## transition state of the gas-phase ligand exchange Co(acac)2 + SiH2I2 → Co(acac)I + SiH2IOC(CH3)(CHC(CH3)(O)), quartet path, step 1 of 2; acac: acetylacetonate
ωB97X-D3(BJ) results
Co-O distance (bond that the reaction breaks): 1.97 Å
Co-O Mayer bond order (bond that the reaction breaks): 0.76
Si-I distance (bond that the reaction breaks): 2.45 Å
Si-I Mayer bond order (bond that the reaction breaks): 1.02
Co-I distance (bond that the reaction forms): 2.82 Å
Co-I Mayer bond order (bond that the reaction forms): 0.36